ordered Sn0.5Ge0.5 (#12), under 6 GPa pressure by PET-OMat-S (machine-learned potential) -> wavenumber of the lowest-lying optical phonon at the Brillouin zone centre (negative if imaginary) 28.83 1/cm